With r²SCAN, we obtain for Ag(Sc)⁰ (8-fold site) in Sc₄Ag₂CuAl (R-3m) (32-atom cell) an electronic density of states near the Fermi level (within about 0.4 eV) of 0.729 states/eV per atom.